r2SCAN+U gives Y3MoO6 (R-3) a shear modulus G of 61 GPa and an E-modulus of 162 GPa.
r2SCAN meta-GGA predicts that tetragonal Au4Pd4Sc (I4/mmm, no. 139) has a B_0 of 161 GPa.